First-principles data

| compound | space group | case | functional | remark | result |
|---|---|---|---|---|---|
| Al2 O5 Sr2 | P4/mmm | - | DFT (PBEsol) | - | heat of formation -3.01 eV per atom |
| ordered LaAs0.5Sb0.375P0.125 | I4/mmm | - | r2SCAN meta-GGA | - | volume 31.6 Å3/atom |
| Cd3Zn4SSe6 | Cm | - | HSE06 hybrid DFT | - | computed band gap Eg 1.91 eV |
| Fe3 V1 | Pm-3m | - | r²SCAN+SOC | doubtful | total magnetic moment per atom 1.19 μB per atom |
| CaLa2HfO6 | P-6m2 | - | mBEEF | - | median of the energy distribution of optical transitions 8.789 eV |
| 1T-TiSeS | P3m1 | - | r²SCAN+rVV10 | - | DOS near EF (about ±0.2 eV) 0.169 states/eV per atom; mean carrier speed at the Fermi energy 2.780 10⁵ m/s; shear modulus (VRH average) 26.62 GPa; Hill-averaged Young's modulus 65.00 GPa; elastic modulus C11 133.5 GPa; elastic modulus C12 29.70 GPa |
| C1 Cr2 N2 Ta1 | P3m1 | - | PET-OMat-S (machine-learned potential) | without LO-TO splitting | maximum zone-center phonon frequency (no LO-TO splitting) 756 1/cm |
| TiWRu3Co3 | P-4m2 | +1% biaxial strain in the (100) plane | r2SCAN meta-GGA | - | volume 12.8 Å3/atom |
| PtCo2PdNi4 | P-4m2 | - | DFT (PBEsol) | - | total magnetic moment per atom 0.86 μB per atom |
| Pb3 Y1 | Pm-3m | - | DFT (PBEsol) | doubtful | DOS near EF (about ±0.2 eV) 0.529 states/eV per atom; mean carrier speed at the Fermi energy 6.007 10⁵ m/s |
| S3 Sn1 Zn1 | R-3 | - | DFT (PBEsol) | - | volume 21.2 Å3/atom |
| Bi2 Ge1 O5 | Cmc21 | uniaxial strain ε = -2.4% along [010] | DFT (PBEsol) | - | electron effective mass m* 0.48 m_0 |
| TaOF2 | P4/mmm | - | DFT-LDA | - | volume 15.4 Å3/atom |
| Ga1 La1 N1 Pt1 | P4/nmm | uniaxial strain ε = +2.4% along [100] | DFT (PBEsol) | - | DOS near EF (about ±0.2 eV) 0.333 states/eV per atom; E(ε) − E(0) 2.455 meV atom⁻¹; axial stress under uniaxial loading (tensile positive) 2.082 GPa |
| S5 Te1 Zn6 | R3 | - | WC | - | electron effective mass m* 0.16 m_0 |
| TaSn2Se6 | C2/m | - | HSE06+D3(BJ) | - | DOS near EF (about ±0.2 eV) 0.148 states/eV per atom |
| Hf2 In4 O12 Sn1 | P1 | - | r2SCAN meta-GGA | - | volume 12.3 Å3/atom |
| Cl4 K1 La1 | P4/mmm | lattice parameters set to KLaBr4 values | DFT (PBEsol) | - | compression modulus 13 GPa |
| Fe1 Ga1 Ir1 Mn1 | F-43m | - | DFT (PBEsol) | - | compression modulus 197 GPa |
| O6 Ta1 Ti2 | P-31c | - | r2SCAN meta-GGA | - | heat of formation -3.16 eV per atom |
| β-tin selenide | Cmcm | biaxial ε∥ = +3%, (001) plane | r²SCAN+rVV10 | - | E(ε) − E(0) 9.112 meV atom⁻¹; average in-plane stress (σxx + σyy)/2 (tensile > 0) 1.722 GPa |
| Co1 Ga4 Sc5 | P4/mmm | - | DFT-LDA | - | total magnetic moment per atom 0.04 μB per atom |
| Bi1 K2 Na1 | P63/mmc | - | DFT (PBEsol) | - | volume 38.8 Å3/atom |
| La1 Mn1 N1 Si1 | P4/nmm | uniaxial strain ε = -2.4% along [001] | DFT (PBEsol) | - | E(ε) − E(0) 6.602 meV atom⁻¹; axial stress under uniaxial loading (tensile positive) -5.791 GPa |